Computed values

At the optB88-vdW//r2SCAN+rVV10 level, the reaction O-H* + Mo(NMe2)4 → O-Mo(NMe2)3* + HNMe2 (Mo(NMe2)4 = tetrakis(dimethylamido)molybdenum) on amorphous Al<sub>2</sub>O<sub>3</sub> with 7.2×10¹⁴ OH/cm² (1.11 nm² cell) (remark: not checked against measurements; one patch of a glass that a learned potential made; the slab has a lower form) shows a reaction energy including product desorption, relative to the separated reactants of -0.89 eV and a ΔE, separated reactants → separated products, annealed surface of -1.45 eV.
At the ωB97X-D3(BJ) level, gaseous TaF3Cl2⁻ (doublet, anion of: dichlorotrifluorotantalum) shows a maximum Hirshfeld spin population on a single F atom of 0.04 and an integrated spin density on each Cl atom (Hirshfeld partitioning) of 0.06.
At the G0W0 from r2SCAN + r2SCAN relaxation energies level, a Pt interstitial defect in C (Fd-3m) (remark: a lower state may be missing; spin-orbit coupling matters here, and is left out; less sure for a partly filled d or f shell; a charge may not be stable; the host's gap may be too narrow; not converged with the cell's size; a doubtful quasiparticle; not checked against measurements) shows an ε(−/2−) − E<sub>v</sub> of 5.41 eV.
At the rev-vdW-DF2 on r2SCAN+rVV10 geometries level, a single Ru atom on freestanding monolayer h-BN with a single B vacancy whose 3 rim atoms are exchanged for O (remark: not checked against measurements; assumes that the spin changes freely) shows a ΔE‡ for passage through the sheet, relative to the landing site of 1.88 eV.
At the r2SCAN-D4//ωB97X-D3(BJ) level, the gas-phase dissociative electron attachment e⁻ + PH(NMe2) → PH + NMe2⁻ (remark: not checked against measurements) shows a thermodynamic threshold energy at 0 K of 2.34 eV.
At the HSE06 on r2SCAN+rVV10 geometries level, h-BN-like AlN with 8.33% B substitution on the cation sublattice, layers constrained to be planar (clamped to the wurtzite phase's (0001) plane at 0% biaxial strain, one quasi-random Al44B4N48 cell) (remark: not checked against measurements) shows an energy above the wurtzite film of 395.6 meV per formula unit.
At the r2SCAN+rVV10//rev-vdW-DF2 level, the reaction Rh(MeCp)(chd)* + O* → Rh(MeCp)* + cyclo[CH(O)CHCH2CH2CHCH]* on Rh(211) (chd: 1,3-cyclohexadiene) (remark: the same calculation in rev-vdW-DF2 missed its lab check; the energy of spin polarization is rev-vdW-DF2's; the barrier may be too low, as DFT didn't follow the whole path; a lower minimum lies just before the saddle; DFT didn't follow the whole path; the slab's lower magnetic state isn't used) shows a ΔE‡ from the separately adsorbed reactants of 1.63 eV.
At the ωB97M(2)//PBE0-D3(BJ) level, the gas-phase reaction HfCp2(OtBu)2 → HfCp2(OtBu) + OtBu (remark: not checked against measurements) shows a ΔH<sub>diss</sub>(298 K) of the bond of 427.8 kJ/mol.